First-principles data

Calculations on a Ga atom (neighbours O at 1.81, 1.85, 1.85 and 1.94 Å; nearest metal Ga at 2.83 Å; 2.6 Å from the defect) at interstitial H (charge +1; as a hydroxyl; nearest metals Ga at 2.5 Å, Ga at 2.6 Å, Ga at 3.1 Å, Ga at 3.4 Å and Ga at 3.5 Å) in non-crystalline Ga-Zn oxide of metal composition Ga:Zn = 5:1 with r2SCAN ΔSCF (remark: not checked against measurements; a learned potential made the glass; without the cell's charged background, about 0.2 eV higher per unit of positive charge) yield a core-level Ga 2p binding-energy shift (relative to its element's mean in the defect-free film) of 0.52 eV.